Computed values

alpha-magnesium pyrovanadate, -3% [010] uniaxial strain, lateral dimensions fixed by r2SCAN+D3(BJ)-ATM -> energy relative to the unstrained cell 6.147 meV/atom, uniaxial stress, positive in tension -5.744 GPa
Mg2SnSiN4 [I-42m], P = 1.5 GPa by r²SCAN -> volume 12 Å³ per atom